Calculations on Ba(IO3)2 [C2/c] with r2SCAN meta-GGA yield an electron Frohlich coupling of 4.65, an electron polaron binding of 165 meV, a hole Frohlich coupling of 7.11 and a mean longitudinal polar phonon of 34 meV.
Calculations on Fe₃TiSn₂P₆O₂₄ [R3] with r2SCAN+U yield a mean phonon frequency (Fe) of 250 cm-1, a mean phonon frequency (Ti) of 333 cm-1, a mean phonon frequency (Sn) of 97 cm-1, a mean phonon frequency (P) of 636 cm-1 and a mean phonon frequency (O) of 492 cm-1.
Calculations on UBC [Cmcm] with r2SCAN meta-GGA yield a magnetic moment of 0.00 μB per atom.
Calculations on MnSrSi₂O₆ [C2/c] (evaluated at temperature T = 600 K) with r2SCAN+U yield a cubic forces at classical thermal displacements percent of harmonic of 20, a four phonon percent of heat carrying phonons scattering of 15 and a tunnelling percent of conductivity of 26.